Calculated properties

With r2SCAN meta-GGA, we obtain for CoSO4 (Cmcm) a maximum first-shell bond length around sulfur of 1.496 Å.
Calculations on Re (P6_3/mmc) (uniaxial strain ε = +2% along [0001]) with DFT (PBE) yield an average Poisson strain of -0.471 %.
Calculations on Cs2 Na2 O5 Sb2 (Cm) ((010) in-plane biaxial strain of -1%) with DFT (PBE) yield a volume per atom of 25 Å3/atom.
Calculations on ordered Mg0.5Zn0.5F2 (P-42_1m) ((001) in-plane biaxial strain of +2%) with DFT (PBE) yield a strain perpendicular to the (001) plane of -1.459 %.
Calculations on ordered Sn0.5Si0.5O2 (F-43m) with rigid-ion Morse (force field) yield a lowest zone-center optical phonon frequency (negative if imaginary) of 76.57 cm-1.
Calculations on ordered HgSe0.5Te0.5 (P-4m2) (in the unit cell of Cd2SeTe) with DFT (PBE) yield an average nearest-neighbor distance ⟨d_NN⟩ of 2.750 Å and an average of the 4 shortest interatomic distances from the Hg site of 2.780 Å.
Calculations on SrPbTi2O6 (Amm2) (-1% biaxial strain in the (001) plane) with DFT (PBE) (remark: doubtful) yield an electron effective mass m* of 0.75 m0.
Calculations on ordered Sn0.5Ge0.5Si2N4 (Pm) with PBE+D3 yield a calculated min. direct gap of 2.937 eV.